Computed values

We ran r2SCAN-D4/SMD//B3LYP-D4 on aqueous Ge-Si scission with NH2O⁻ as the etching species (GeH(SiH3)(OH)-SiH3 cluster for SiGe) (3 further explicit waters, etchant at 1 mol/L, direct path with no adduct) (remark: this method missed its lab check; ωB97M-V's barriers for Ge and SiGe are far above those from measured etch rates) and found that its activation free energy at 25 °C (largest rise from the reactants or any earlier minimum) is 92.1 kJ/mol and its log10(k_Eyring/s⁻¹) per bond at 25 °C with 1 mol/L etchant is -3.3.

When Br on O's site in tetragonal PbTiO3 [P4mm] (on the 1b site with 1 Ti neighbours at a mean 1.76 Å) is calculated with DD-RSH-CAM (remark: this method missed its lab check on levels), the 0–0 transition energy for hole capture starting from charge state 0 is 2.40 eV, the reorganization energy for hole capture by the q = 0 defect is 0.96 eV, the ⟨ħω⟩ (h⁺ capture, initial q = 0) is 84 meV, the Huang–Rhys factor (lower bound) for hole capture in the 0 charge state is 11.5, the classical activation energy for non-radiative capture of a hole by the defect with charge 0 is 0.53 eV and the PL band maximum ħω_max for radiative capture of a VBM hole in charge state 0 is 1.43 eV.